CdZnSSe (P3m1) / WC / formation energy: -0.61 eV/atom
SrZn<sub>5</sub> (#191) / DFT-PBE / formation energy: -0.22 eV/atom
cubic Rb<sub>2</sub>Te / DFT-PBE / formation energy: -1.01 eV/atom
Zr<sub>2</sub>TaWN<sub>2</sub> (#99) / DFT (r2SCAN) / formation energy: -0.54 eV/atom
HfMoC<sub>2</sub> (#115) / DFT (r2SCAN) / formation energy: -0.10 eV/atom
ZrSiC<sub>2</sub> (#160) / DFT (LDA) (remark: doubtful: it includes the strain energy of another functional's geometry) / formation energy: 0.05 eV/atom
Hf<sub>2</sub>TaC<sub>2</sub>N (#164) / DFT (r2SCAN) (remark: doubtful: it includes the strain energy of another functional's geometry) / formation energy: -1.37 eV/atom
HfNbC<sub>2</sub> (#123) / DFT-PBEsol / formation energy: -0.82 eV/atom
ordered Sc<sub>0.5</sub>In<sub>0.5</sub>N (#166) / PW91 (remark: doubtful: it includes the strain energy of another functional's geometry) / formation energy: -1.03 eV/atom
NaLi<sub>2</sub>As (#225) / DFT (r2SCAN) / formation energy: -0.71 eV/atom
WRe (#221) / SevenNet-l3i5 (machine-learned potential) / formation energy: 0.04 eV/atom
ScAgSn (#216) / DFT-PBEsol / formation energy: -0.49 eV/atom